Compound  Symmetry  Case  Method  Remark  Result  measured
rhombohedral PbCrF<sub>6</sub> (lead chromium fluoride)  R-3  -  LDA+U  -  DOS within ~0.2 eV of E<sub>F</sub> 0.713 states/eV per atom; spin polarisation of the electronic states near the Fermi level 100 %; highest spin magnetic moment among all atomic sites 2.192 μ_B  -
tetragonal KTiF<sub>2</sub>BrCl  I4/mmm  -  DFT-PBEsol  -  E<sub>f</sub> -2.47 eV atom⁻¹  -
orthorhombic Al<sub>2</sub>BAs<sub>2</sub>Sb  Imm2  -  WC  -  volume per atom 21.2 Å3/atom  -
orthorhombic La-Zr-Ni compound LaZrNi<sub>2</sub>  Amm2  -  GAM  -  DOS within ~0.2 eV of E<sub>F</sub> 1.029 states/eV per atom; mean Fermi velocity ⟨v<sub>F</sub>⟩ 2.377 10⁵ m/s  -
trigonal CdZn<sub>2</sub>Se<sub>3</sub> (cadmium zinc selenide)  P3m1  -  Stillinger-Weber (force field)  -  volume per atom 24.3 Å3/atom  -
hexagonal AlB<sub>2</sub>N<sub>3</sub>  P6<sub>3</sub>mc  -0.5% biaxial strain in the (0001) plane  DFT (r2SCAN)  -  volume per atom 7.3 Å3/atom  -
TiCuAu  I4mm  -  MACE-MPA-0 (machine-learned potential)  -  stiffness matrix element C44 69.32 GPa; ν<sub>H</sub> 0.349  -
Sc2SbSe  R3m  -  PET-MAD-S 1.6 (machine-learned potential)  without LO-TO splitting  highest optical phonon frequency at Γ 233 cm^-1  -
cubic AgTl<sub>2</sub>AlF<sub>6</sub> (silver thallium aluminum fluoride)  Fm-3m  -  DFT (r2SCAN)  -  E<sub>f</sub> -2.62 eV atom⁻¹  -
L12 VRh<sub>3</sub>  -  +1.5% uniaxial strain along [111]  HSE12  -  DOS within ~0.2 eV of E<sub>F</sub> 0.344 states/eV per atom; mean Fermi velocity ⟨v<sub>F</sub>⟩ 6.920 10⁵ m/s; strain energy per atom 4.915 meV atom⁻¹; uniaxial stress σ (positive in tension) 7.906 GPa  -
trigonal NaAgPtBr<sub>6</sub> (sodium silver platinum bromide)  P312  -  DFT-PBEsol  -  stiffness matrix element C33 20.40 GPa; stiffness matrix element C44 3.15 GPa; ν<sub>H</sub> 0.401; speed of sound (longitudinal, polycrystalline) 2.102 km s⁻¹; S-wave velocity of the polycrystalline material 0.856 km s⁻¹; Debye temperature Θ<sub>D</sub> from the average sound velocity 94.00 K  -
tetragonal ordered MoNi<sub>2</sub>Al<sub>1.5</sub>Ga<sub>1.5</sub>  I4/mmm  -  DFT-PBEsol  -  lowest optical-branch frequency at the BZ center (negative for an imaginary mode) 97.03 cm^-1  -
tetragonal LaPdZnGe<sub>2</sub> (lanthanum palladium zinc germanide)  I-4m2  -2% biaxial strain in the (110) plane  DFT (r2SCAN)  -  DOS within ~0.2 eV of E<sub>F</sub> 0.244 states/eV per atom; strain energy per atom 8.358 meV atom⁻¹; mean in-plane stress (negative in compression) -3.498 GPa  -
orthorhombic ordered Cd<sub>0.25</sub>Hg<sub>0.75</sub>S<sub>0.25</sub>Se<sub>0.25</sub>Te<sub>0.5</sub>  Amm2  -  Stillinger-Weber (force field)  -  volume per atom 30.0 Å3/atom  -
HfSeTe  P3m1  +1.2% uniaxial strain along [11-20]  HSE06+D3(BJ)  -  DOS within ~0.2 eV of E<sub>F</sub> 0.144 states/eV per atom; strain energy per atom 0.881 meV atom⁻¹; uniaxial stress σ (positive in tension) 1.082 GPa  -
cubic Sc-Pd-Cu-Sn compound ScPdCuSn  F-43m  -  RPA@r²SCAN  -  E<sub>f</sub> -0.68 eV atom⁻¹  -
rhombohedral NaSr<sub>2</sub>O<sub>6</sub>I  R-3  -  PBEsol+D3(BJ)  -  electron effective mass 0.60 m₀  -
tetragonal Ga<sub>3</sub>AsSb<sub>2</sub>  P-4m2  -  r²SCAN+rVV10  doubtful: it includes the strain energy of another functional's geometry  E<sub>f</sub> -0.25 eV atom⁻¹  -
trigonal VTi<sub>2</sub>SiC<sub>4</sub>  P3m1  -0.5% uniaxial strain along [11-20]  DFT (r2SCAN)  -  mean transverse normal strain 0.145 %  -
Fr2BaCl4  I4/mmm  on the lattice of Fr2PbCl4  BLYP+SOC  without LO-TO splitting  highest optical phonon frequency at Γ 255 cm^-1  -
hexagonal Hf<sub>2</sub>CSe  P6<sub>3</sub>/mmc  -  DFT (r2SCAN)  -  bulk resistivity at room temperature 15.7 μΩ-cm  -
zinc-blende ZnTe  -  +2.25% shear strain between [001] and [110]  hybrid DFT (HSE06)  -  calculated energy band gap 2.15 eV  unstrained ZnTe (sphalerite, F-43m): band gap 2.25 eV (at Γ)
tetragonal PbHg<sub>2</sub>ZnS<sub>4</sub> (lead mercury zinc sulfide)  I-42m  -  DFT-PBEsol  doubtful  average electronic part of the relative permittivity 8.198; n<sub>∞</sub> (orientational average) 2.863  -
Ga3Al3P2Sb4  P3m1  +1.5% uniaxial strain along [11-20]  DFT (LDA)  -  strain energy per atom 1.381 meV atom⁻¹; uniaxial stress σ (positive in tension) 1.267 GPa  -